First-principles data

- CrMo3C2N2 (P3m1): HSE electronic density of states near the Fermi level (within about 0.4 eV) 0.293 states/eV per atom
- Pt8Sb (I4/mmm), neutral Sb-on-Pt antisite (next to 11 Pt and 1 Sb), 27-atom cell: optB88-vdW electronic density of states near the Fermi level (within about 0.4 eV) 0.821 states/eV per atom
- YC2 (yttrium dicarbide) (C2/m): r2SCAN+SOC electronic density of states near the Fermi level (within about 0.4 eV) 0.111 states/eV per atom
- Hf3ZrC4 (P4/mmm): GGA-PBEsol electronic density of states near the Fermi level (within about 0.4 eV) 0.148 states/eV per atom